First-principles data

Compound	Symmetry	Method	3p-projected electron count per P site in the occupied bands	Mean energy of the filled phosphorus 3p states measured from the valence band edge [eV]	2p-projected electron count per O site in the occupied bands	Mean energy of the filled oxygen 2p states measured from the valence band edge [eV]
MgP4O11	Cmce	r2SCAN meta-GGA	1.1	-5.98	5.0	-3.12